Simulation summary

Formula; Space group; Case; Theory; Remark; Result
Ta2Co2Al; P4/mbm; -; SevenNet-0 (machine-learned potential); -; "Voigt–Reuss–Hill shear modulus 26.29 GPa; Young's modulus E in the Hill approximation 75.66 GPa; elastic modulus C11 234.8 GPa; elastic modulus C12 176.5 GPa; elastic modulus C13 201.0 GPa; elastic modulus C33 232.5 GPa"
CaScHf2N4 (calcium scandium hafnium nitride); Imma, orthorhombic; (110) face, 9.1 Å film; LDA; -; electronic density of states near the Fermi level (within about 0.2 eV) 0.146 states/eV per atom
Li2InGaS4 (lithium indium gallium sulfide); I-4, tetragonal; -; PBEsol; -; static relative permittivity 8.0
intermetallic Ta2Ru3Rh3; Pm, monoclinic; -; SOGGA; -; "electronic density of states near the Fermi level (within about 0.4 eV) 0.923 states/eV per atom; mixing energy relative to TaRh3 and TaRu3 in the P63/mmc structure -0.934 meV/atom"
Pb2S7SeSn4Zn2; P1, triclinic; -; LDA; doubtful: it includes the strain energy of another functional's geometry; mixing energy relative to PbSn2ZnS4 and PbSn2ZnSe4 in the Cm structure -2.293 meV/atom
nickel dioxide; R-3m, rhombohedral; 2D sheet, 3 layers; rVV10; doubtful: two programs disagree under rVV10; directional harmonic mean hole mass ⟨1/m_h*⟩⁻¹ 2.982 m0
Al4InN2P3; R3m, rhombohedral; (11-20) face, 7.3 Å film; r2SCAN; -; ionization energy 5.53 eV
MoFe3Si2 (molybdenum iron silicide); P4/mmm, tetragonal; -; PBEsol; -; electronic density of states near the Fermi level (within about 0.4 eV) 0.652 states/eV per atom
intermetallic Y8IrZn2; P-1, triclinic; -; HSE06; -; electronic density of states near the Fermi level (within about 0.4 eV) 0.589 states/eV per atom
Cd5Se5TeZn; Pmm2, orthorhombic; point defect Au_Cd (site 5 of 5), 1 in 10; optB86b-vdW; -; calculated energy gap between occupied and unoccupied states 0.000 eV
As2Ga3P; C222_1, orthorhombic; (110) face, 10.6 Å film; WC; doubtful: it includes the strain energy of another functional's geometry; surface energy per unit area 1.03 J m⁻²
Mg2CdZn2O5 (magnesium cadmium zinc oxide); I-4m2, tetragonal; point defect Au_Mg, 1 in 10; r2SCAN; -; "calculated largest energy gap near the Fermi level 0.905 eV; calculated energy gap between occupied and unoccupied states 0.295 eV"
Pt2NiSi4 (platinum nickel silicide); R-3m, rhombohedral; -; WC; doubtful: it includes the strain energy of another functional's geometry; heat of formation -0.50 eV atom⁻¹
Ta3W; P4/mmm; -; HSE06; -; electronic density of states near the Fermi level (within about 0.4 eV) 0.895 states/eV per atom
Pt3PdSe8 (platinum palladium selenide); R-3m, rhombohedral; -; HSE06+D3(BJ); doubtful; calculated minimum direct band gap 0.739 eV
sulfur trioxide; P2_1/c, monoclinic; -; r2SCAN; -; "calculated largest energy gap near the Fermi level 6.159 eV; calculated energy gap between occupied and unoccupied states 6.159 eV"
C2NTaTi2; P-3m1, trigonal; (10-10) face, 8.0 Å film; PBEsol; -; electronic density of states near the Fermi level (within about 0.2 eV) 0.448 states/eV per atom
intermetallic RuCu; P-6m2, hexagonal; -; SOGGA; -; "electronic density of states near the Fermi level (within about 0.2 eV) 1.241 states/eV per atom; average Fermi velocity 3.627 10⁵ m/s"
Hf7TiC8 (hafnium titanium carbide); R-3m, rhombohedral; point defect Zr_Hf (site 2 of 4), 1 in 21; r2SCAN+SOC; doubtful: it includes the strain energy of another functional's geometry; substitutional energy 0.19 eV
SSe2Sn3TaTe5; Pm, monoclinic; -; rev-vdW-DF2; -; calculated E_g 0.00 eV
intermetallic Ba5SrMg4; P4/mmm, tetragonal; point defect Y_Ba (4-fold site), 1 in 20; PBEsol; -; electronic density of states near the Fermi level (within about 0.4 eV) 1.093 states/eV per atom
4H-niobium diselenide; -; point defect As_Se (site 4 of 4), 1 in 24; LDA; -; electronic density of states near the Fermi level (within about 0.4 eV) 0.748 states/eV per atom
CsZnI3; C2/m; -; r2SCAN; -; electron effective mass 0.41 m0
intermetallic CsLiTlBi; R3m, rhombohedral; (11-20) face, 9.8 Å film; HSE06; -; ionization energy 3.27 eV
Al2TaNbO8 (aluminum tantalum niobium oxide); C2, monoclinic; -; r2SCAN; -; "lattice parameter a 6.323 angstrom; b 10.10 angstrom; length of lattice vector c 4.698 angstrom"
Ba2Sr2PbTe5 (barium strontium lead telluride); Amm2, orthorhombic; -; HSE06; -; V/N 39.6 Å3/atom
SeTe3W2; Cm, monoclinic; 2D sheet, 1 layer; HSEsol; doubtful; electron affinity 3.42 eV
Ca5Ga2N4 (calcium gallium nitride); P2_1/c, monoclinic; point defect Mg_Ca (site 3 of 3), 1 in 20; HSE06; doubtful: it includes the strain energy of another functional's geometry; substitutional energy 0.74 eV
CaPd2Sb; Pnma; La substituting for Ca, 1 in 8; MACE-MPA-0 (machine-learned potential); -; substitutional energy -0.52 eV
intermetallic MgScRhPt; F-43m, cubic; (110) face, 8.9 Å film; HSE06; -; calculated E_g 0.00 eV
NiAs-type CuSn; -; point defect Pt_Sn, 1 in 16; r2SCAN+D3(BJ)-ATM; -; substitutional energy 0.47 eV
InGaSe2 (indium gallium selenide); Pmma, orthorhombic; -; rVV10; -; bulk modulus 29 GPa